| Formula | Symmetry | Case | Functional | Result |
|---|---|---|---|---|
| GaN | - | interstitial Mo atom (Mo$_\text{i}$), charge +3, spin 3/2, about Cs symmetry | r2SCAN on HSE06 geometries | integrated spin density summed over all Ga sites 0.19 electrons; integrated spin density summed over all Mo sites 2.06 electrons; integrated spin density summed over all N sites 0.75 electrons |
| beta-Ga$_2$O$_3$ | C2/m, #12 | Ga-site Hf neighboring Ga-site Li (HfGa–LiGa), charge +1, spin 1, on the Ga site with 4 O at a mean 1.84 Å and the Ga site with 6 O at a mean 2.00 Å, about C1 symmetry | HSE06 hybrid DFT | integrated spin density summed over all Ga sites -0.04 electrons; integrated spin density summed over all Hf sites 0.00 electrons; integrated spin density summed over all Li sites 0.00 electrons; integrated spin density summed over all O sites 2.04 electrons |